DFT results

monoclinic HfO2 (P21/c), defect pair of C incorporated on the O sublattice and Y incorporated on the Hf sublattice (C_O–Y_Hf); HSE06 (remark: C_O–Y_Hf(+5) has rearranged away from the named sites; C_O–Y_Hf(+5) may not be converged; shallow levels aren't counted); highest stable charge 5 e